Task: estimate the HSE06 + Boltzmann transport with a constant mean free path result for PbNbS2 (space group P63/mmc) (r2SCAN structure) (remark: not checked against measurements).
Answer: transverse orbital magnetoresistance ratio averaged over three axes for field times mean free path of 100 T nm 1.1 %, transverse orbital magnetoresistance ratio averaged over three axes for field times mean free path of 1000 T nm 19 %, longitudinal orbital magnetoresistance Δρ/ρ at Bℓ = 100 T nm, averaged over three axes 0.52 % and longitudinal orbital magnetoresistance Δρ/ρ at Bℓ = 1000 T nm, averaged over three axes 5.4 %

Task: estimate the r2SCAN+rVV10//rev-vdW-DF2 result for the reaction SiHOC(CH3)(CHC(CH3)(O))* → SiOC(CH3)(CHC(CH3)(O))* + H* on Mo(110) (remark: not checked against measurements).
Answer: reaction energy with each species adsorbed separately -0.17 eV

Q: What does RPBE give for a single Ni atom adsorbed at an A-type, square-microfaceted step of Co(0001)?
A: The relative energy of the lower-edge step site (terrace = 0) is -0.742 eV.

Q: What does r2SCAN+rVV10 give for perovskite-phase CaTiO3 with 2 tantalum substituted for titanium and 1 calcium vacancy for every 8 formula units (lowest-energy config. found, stress = 0, SG P1, pseudocubic a ≤ b ≤ c) (remark: not checked against measurements; includes local shifts around the defects)?
A: The average polar shift of Ti in the a direction is 0.020 Å, the mean Ti polar displacement ⟨ub⟩ is 0.017 Å and the polar displacement parallel to c averaged over titanium sites is 0.086 Å.

Q: What does r2SCAN+rVV10 give for H2S/α-MoO3(010) (clean surface) (0.77 intact molecules per nm²)?
A: The shortest nonbonded S···O distance between adsorbate S and surface O is 3.19 Å and the largest Δd(S-H) on adsorption is 0.001 Å.

Q: What does PW6B95-D3(BJ)//ωB97X-D3(BJ) give for an intermediate complex in the gas-phase insertion reaction of MoOCl3 with SiCl2 forming MoO(SiCl3)Cl2 (doublet, with both the old and the new bonds) (remark: not checked against measurements)?
A: The H_rel (298 K, separated reactants as zero) is -128.5 kJ/mol.

Task: estimate the LAK on r2SCAN geometries result for an O atom (bonded to 3 In and 1 Ga; 2.84 Å from the defect) at an O vacancy holding one H (charge +1; as H on metal; the missing O was bonded to 2 In and 1 Ga; nearest metals In at 2.0 Å, In at 2.1 Å, Ga at 2.8 Å, In at 3.1 Å and Ga at 3.2 Å) in a-InGaO (In:Ga = 2:1) (remark: such values missed their lab check; a learned potential made the glass; includes a lasting rearrangement of the glass).
Answer: ¹⁷O C_Q 2.16 MHz

Q: What does r2SCAN+rVV10 give for the reaction HfCl4 → HfCl3* + Cl* (dissociative adsorption) on adsorbate-free Cu(111) (0.88 nm² simulation cell) (remark: not checked against measurements)?
A: The ΔE_ads before reaction (negative if bound) is -1.24 eV, the reaction energy ΔE, separated reactants → product is -1.15 eV and the ΔE_rxn from the separated reactants to the product, at the most favourable site found is -1.23 eV.

Q: What does PBE0-D3(BJ)//ωB97X-D3(BJ) give for the gas-phase dissociation Si(NEtMe)(OMe)3 → Si(OMe)3 + NEtMe (remark: not checked against measurements)?
A: The bond strength (BDE, 0 K) is 4.13 eV.

Q: What does PBEsol give for the perovskite phase of PbTiO3 ((001) film, +1% biaxial epitaxial strain, Amm2, apc ≤ bpc) (remark: the same calculation in r2SCAN+rVV10 missed its lab check; the cell is polar, so this may be a frozen ferroelectric's response; r2SCAN+rVV10 missed a lab check of how strain shifts anatase's soft mode)?
A: The frequency of the a-polarised soft phonon is 43 cm^-1, the b-axis soft-mode frequency is 43 cm^-1, the soft-mode wavenumber along c is 66 cm^-1, the relative contribution of the soft mode to the lattice dielectric constant along a is 0.90, the b-axis soft-mode contribution normalized to the b-axis ionic dielectric constant is 0.90 and the relative contribution of the soft mode to the lattice dielectric constant along c is 0.76.

Task: estimate the RPBE//rev-vdW-DF2 result for the reaction Al(C2H5)3* → Al(C2H5)2* + C2H5* on Al-terminated RuAl(100) precovered with 4.7 C2H5 per nm² (periodic surface cell of 1.07 square nanometres) (remark: the barrier may be too high, as the path starts above the reactants' lowest state; the layer rearranges into a higher form than its reference, and a lower one may exist).
Answer: ETS − E(gas-phase reactant) 3.48 eV

Q: What does r2SCAN+rVV10 give for Hf0.5Zr0.5O2 (Pca2₁) doped with Ge at 6.25% of the cation sublattice ((111) epitaxial film, 0% biaxial strain, alloy modeled by one Hf15Zr15Ge2O64 SQS)?
A: The effective coordination number (ECN) of O is 3.2 and the average first-shell bond length of O is 2.109 Å.

Q: What does PBE0-D3(BJ)//ωB97X-D3(BJ) give for dissociative electron attachment to gas-phase Si2H5(NiPr2) producing NiPr2⁻ and Si2H5 (parent molecule: (diisopropylamino)disilane) (remark: not checked against measurements)?
A: The thermodynamic energy threshold E_thr at 0 K is 2.81 eV.

Q: What does r2SCAN give for an unsupported nanowire of diameter 1.03 nm with its axis along [001], made of tetragonal WSi2 (space group I4/mmm) (modeled as a periodic W16Si32 cell of 48 atoms)?
A: The g(EF), electronic density of states per atom at the Fermi level is 0.390 states/(eV atom).

Task: estimate the r2SCAN+rVV10 result for an inhibitor layer of ethanol (bound by EtOH + OH* → C2H5O* + H2O) on Cu native-oxide surrogate, Cu2O(100) with 5.6 bridging OH per square nanometer (1.43 nm² periodic slab model) (remark: this method missed its lab check on layers' densities and losses).
Answer: saturation coverage, until sites run out or further molecules gain over 0.5 eV less than the first 5.6 molecules per nm²

Task: estimate the optB88-vdW//rev-vdW-DF2 result for the reaction CO2* → CO* + O* on Ru(10-11) (remark: the same calculation in rev-vdW-DF2 missed its lab check).
Answer: reaction barrier measured from the adsorbed reactant 0.19 eV and ETS − E(gas-phase reactant) -0.60 eV

Q: What does LAK on r2SCAN geometries give for an O atom (neighbours In at 2.12 Å (which has 6 O), In at 2.19 Å (6 O), In at 2.22 Å (6 O), In at 2.30 Å (6 O); 2.67 Å from the defect) at interstitial H (charge -1; as H on metal; nearest metals In at 1.8 Å, In at 2.0 Å, In at 2.2 Å, In at 3.0 Å and In at 3.4 Å) in amorphous In2O3 (remark: such values missed their lab check; a learned potential made the glass; usually not the lowest form at this charge; includes a lasting rearrangement of the glass)?
A: The ¹⁷O C_Q is 2.39 MHz and the quadrupolar asymmetry parameter ηQ is 0.62.

Task: estimate the B2GP-PLYP-D3(BJ)//ωB97X-D3(BJ) result for the gas-phase ion-pair formation e⁻ + ZnH(OSiMe3) → ZnH⁺ + OSiMe3⁻ + e⁻ (remark: not checked against measurements).
Answer: thermodynamic energy threshold E_thr at 0 K 9.60 eV

Task: estimate the r2SCAN result for wurtzite AlN with 8.33% B and 8.33% Gd on the cation sublattice (relaxed lattice parameters and positions (zero stress), one Al40B4Gd4N48 SQS, no configurational averaging) (remark: the same calculation in r2SCAN+rVV10 missed its lab check).
Answer: optical dielectric constant normal to the c-axis 4.64 and optical dielectric constant along the c-axis 4.72

Q: What does B2GP-PLYP-D3(BJ)//ωB97X-D3(BJ) give for the gas-phase dissociative ionization e⁻ + Hf(OEt)3 → Hf(OEt)2 + OEt⁺ (rearranged) + 2 e⁻ (remark: not checked against measurements)?
A: The thermodynamic energy threshold E_thr at 0 K is 11.18 eV.

Task: estimate the ωB97X-D3(BJ) result for gaseous RuI2(CO)⁻ (doublet, anion of: carbonyldiiodoruthenium).
Answer: centre-to-ligand Ru–I distance 2.591 Å, r(Ru-C) 1.757 Å, angle between the Ru–C and Ru–I bonds 98 degrees and angle between two Ru–I bonds 164 degrees

Q: What does r2SCAN+rVV10 give for a polar o-phase (Pca21) ZrO2 (111) layer between two grounded V-terminated VN (111) contacts (6 cation planes thick, rock-salt VN strained to fit the film, abrupt single-domain model, polarization counted from cubic fluorite, at the interface that the polarization points toward) (remark: not checked against measurements; the electrode is strained by up to 6.5%; an electrode reconstructed; the film became distorted at an interface)?
A: The number of contacts per unit area between film O and electrode V atoms is 17.5 per nm², the min. contact length (film O to electrode V) is 2.03 Å, the mean contact distance between the film's oxygen and the electrode's vanadium atoms is 2.15 Å, the number of contacts per unit area between film Zr and electrode V atoms is 37.2 per nm², the min. contact length (film Zr to electrode V) is 2.68 Å and the mean contact distance between the film's zirconium and the electrode's vanadium atoms is 3.26 Å.

Q: What does r2SCAN+rVV10//rev-vdW-DF2 give for the reaction SiBrI3* → SiI3* + Br* on Si-terminated TiSi(210) (axes b < c < a) (remark: the same calculation in rev-vdW-DF2 missed its lab check; an adsorbate has partly split; it probably has a faster way to split; no saddle was found on the path)?
A: The Ea along the proposed path (from the adsorbed reactant) is 0.21 eV.

Q: What does r2SCAN+rVV10 give for the reaction Ru(dmbd)(CO)3 → Ru(dmbd)(CO)2* + CO* (Ru(dmbd)(CO)3 = tricarbonyl(2,3-dimethylbutadiene)ruthenium) at a full inhibitor layer of aniline (bound by aniline → C6H6N* + ½ H2; 4.5 per nm²), less one molecule per cell, on clean TiN(100) (1.78 nm² periodic slab model) (remark: not checked against measurements)?
A: The ΔE‡ relative to the separated reactants is 0.64 eV, the energy barrier with respect to the adsorbed state is 1.19 eV, the inhibitor-induced shift in transition-state energy (inhibited minus uninhibited surface, each at its best site) is 1.63 eV and the energy of the adsorbed products relative to the separated reactants is 0.56 eV.